Q: What does r2SCAN give for interstitial hafnium atom at a pure-edge Lomer dislocation in Si [Fd-3m] (Burgers vector 1/2⟨110⟩, line along ⟨110⟩, glide plane (001), core structure: 5/7 ring, one defect per 15.4 Å of line) (remark: the crystal between the cell's cores is strongly sheared)?
A: The d_min(Hf–X) in bulk, X = any neighboring atom, charge state +1 is 2.51 Å, the Löwdin atomic charge on Hf in the bulk (q = +1) is 0.06 e and the Hirshfeld magnetic moment of Hf in the bulk in charge state +1 is 0.80 μB.